First-principles data

Calculations on a cobalt-on-silicon substitution in β-SiC (charge +1) with PBEsol (partly with r2SCAN force constants) + T-matrix (remark: not checked against measurements; the defect's scattering is probably a little low; a weak resonance can come from the cell's size; from a small supercell, whose images affect the defect strongly) yield a resonant frequency of phonon–defect scattering of 6.3 THz.